First-principles data

ordered Ge<sub>0.9</sub>Si<sub>0.1</sub> [R3m] was studied in PBE (remark: without LO-TO splitting), where its highest zone-center phonon frequency equals 372 cm⁻¹.
Within SevenNet-l3i5 (machine-learned potential), ZrNi<sub>3</sub> intermetallic [Pm-3m] (remark: without LO-TO splitting) is found to have a highest zone-center phonon frequency of 267 cm⁻¹.